Calculated properties

At the DFT-PBEsol level, InGaSe3 in P63/mmc shows a lowest optical phonon frequency at Γ (imaginary shown as negative) of -119.2 cm⁻¹. According to PET-OMAD-S (machine-learned potential), CoGe (cobalt monogermanide) in Pnma has a lowest optical phonon frequency at Γ (imaginary shown as negative) of 105.8 cm⁻¹. At the SevenNet-l3i5+D3(BJ) (machine-learned potential) level, Sb2SnSe5 in P1 (-1.6% biaxial strain in the (001) plane) shows a lowest optical phonon frequency at Γ (imaginary shown as negative) of 22.71 cm⁻¹. According to DFT-r2SCAN, WMoSn in I4/mmm (at 1.5 GPa) has a lowest optical phonon frequency at Γ (imaginary shown as negative) of 66.36 cm⁻¹.